Calculated properties

- Ag2Cu5Al5 (P3m1, #156): SG4 average DOS within approximately ±0.4 eV of the Fermi level 0.313 states/eV per atom
- CoGa5 (I4/mcm), neutral Ga vacancy (9-fold site), 24-atom cell: DFT (LDA) average DOS within approximately ±0.4 eV of the Fermi level 0.398 states/eV per atom
- ZrTa2Pt2Se10 (P3m1), neutral Cu interstitial, 45-atom cell: rev-vdW-DF2 average DOS within approximately ±0.4 eV of the Fermi level 0.276 states/eV per atom
- Ag2CuAl (P4mm, #99), Ga at the Al position, 1 in 8: DFT (r2SCAN) average DOS within approximately ±0.4 eV of the Fermi level 0.244 states/eV per atom